First-principles data

Compound  Space group  System  Method  Calculated Eg (direct) [eV]
BaSrZr2O6  Amm2  -  r²SCAN  4.176
ZrSiC2  P6_3mc  uniaxial strain ε = -2.25% along [0001]  GW (G0W0 from PBEsol)  1.233
SrMg2N2  P4mm  -  B3LYP  2.855
ordered In0.5Al0.5P0.5Sb0.5  R3m  -  r²SCAN  0.511